Computed values

Compound  Space group  Case  Method  Remark  Result
monoclinic AgBrCl  P21/m, monoclinic  isolated sheet, 1 ML  HSE06+D3(BJ)  doubtful: it includes the strain energy of another functional's geometry  enthalpy of formation -0.23 eV per atom
FePd2S2  Ibam  -  HSE06  -  near-Fermi-level density of states (DOS, window half-width ≈ 0.4 eV) 0.260 states/eV per atom
monoclinic RaBiO2I  C2/c, monoclinic  S-for-O substitution, 1 out of 12  CAM-B3LYP  doubtful: the cell isn't fully relaxed  calculated widest band gap in the vicinity of the Fermi level 6.514 eV; calculated ε(lowest unoccupied) − ε(highest occupied) 6.514 eV
cubic LiScAuAl  F-43m, cubic  (110) face, d_slab = 6.8 Å  N12-SX  -  calculated energy band gap 0.00 eV